Computed values

We ran DFT-PBEsol on Hg_Se^{×} in trigonal Hg3Zn2CdS3Se3 (space group P31m) (36-atom cell) and found that its calculated energy of the lowest unoccupied state relative to the highest occupied state is 0.110 eV.